Calculated properties

* F-43m AlSb host with beryllium incorporated at 1.56% of the aluminum lattice positions (2.7×10²⁰ cm⁻³), neutral dopants in a periodic supercell, lattice constants fixed at the undoped r2SCAN+rVV10 values, without SOC: LAK on r2SCAN geometries (remark: not checked against measurements) L-valley offset from the conduction band edge in the undoped material 0.216 eV, L-valley energy relative to the conduction band edge (doped minus undoped) -0.005 eV, Ec(Γ) − E_CBM in the undoped host 0.706 eV, doping shift ΔEΓ − ΔEc of the CB valley at Γ relative to the band edge -0.008 eV